Task: estimate the PET-MAD-S 1.6 (machine-learned potential) result for CaGe2 in P63mc (+2% biaxial strain in the (0001) plane).
Answer: strain-induced change in total energy 6.851 meV/atom and average in-plane normal stress (+ tensile, − compressive) 2.296 GPa